vitreous Si2N2O, reaction Si-N + H2O → Si-OH + H-N of one molecule with one Si-N bond, one representative bond, d(Si–N) = 1.75 Å, forming ∠Si–N–Si = 109° and 121°, attacked Si bound to 4 N, leaving N to 3 Si by PBE0-D3(BJ) on r2SCAN+rVV10 geometries (remark: not checked against measurements; a learned potential made the glass) => energy of the molecule beside the bond before it reacts (relative to the free gas and the empty glass) -0.29 eV
InGaZnO4 in P2/m, #10, Ta dopant on a Ga site (Ta_Ga), Ga and Zn ordered in rows, charge +2, atom: Ga with 4 O at 1.85 to 1.91 Å, 3.3 Å from the defect by PBEsol ΔSCF on r2SCAN geometries (remark: such values missed their lab check, which had only other elements) => core-level Ga 2p binding-energy shift (relative to the perfect crystal) 0.90 eV